According to DFT-r2SCAN, interstitial O at the (11-22) twin boundary in WC-type TaN (most stable interstitial site, one solute atom per 0.84 nm²) (remark: not checked against measurements) has a segregation energy from an interstitial site in bulk TaN (negative if bound) of -3.88 eV.